the reaction W(CH3)6* → W(CH2)(CH3)5* + H* on Si-terminated tetragonal WSi2(112) precovered with 14.5 Si per nm², 1.24 nm² cell by RPBE//rev-vdW-DF2 (remark: the search may have missed a lower arrangement of the layer; a lower path, on which other bonds change too, may exist; the barrier may be too low, as DFT didn't follow the whole path; it binds differently on the clean surface; the clean surface's value is doubtful) → energy of the transition state less that on the clean surface, both relative to the gas 0.82 eV
decomposition of surface-bound HCOOH to surface-bound CHOH and O on Mo(321) with 3.0 coadsorbed (CH3)3CN per nm², surface cell area 1.67 nm² by optB88-vdW//rev-vdW-DF2 (remark: the same calculation in rev-vdW-DF2 missed its lab check on clean surfaces' barriers; the layer has a lower arrangement that the search missed; counts from the reactant's rearranged layer; the search may have missed a lower arrangement of the layer; the clean surface's cell may differ in width) → energy of the transition state less that on the clean surface, both relative to the gas 0.29 eV
reaction chd* → cyclo[CH2CHCHCHCHCH]* + H* on Ru(0001) precovered with 0.6 cymene per nm², 1.59 nm² cell, chd: 1,3-cyclohexadiene, cymene: p-cymene by r2SCAN+rVV10//rev-vdW-DF2 (remark: the same calculation in rev-vdW-DF2 missed its lab check on clean surfaces' barriers; the clean surface's cell may differ in width; the top lies below the separated reactants or products) → energy of the transition state less that on the clean surface, both relative to the gas 0.30 eV
the reaction CH3CH2I* → CH2CH2I* + H* on Rh(111) precovered with 1.9 (EtCp) per nm², 1.57 nm² cell by r2SCAN+rVV10//rev-vdW-DF2 (remark: the same calculation in rev-vdW-DF2 missed its lab check on clean surfaces' barriers; the barrier may be too high, as the path starts above the reactants' lowest state; only an estimate, as no saddle converged; the slab's lower magnetic state isn't used; a reactant or product has no intact minimum; the clean surface's cell may differ in width; further bonds break past the saddle) → energy of the transition state less that on the clean surface, both relative to the gas 0.99 eV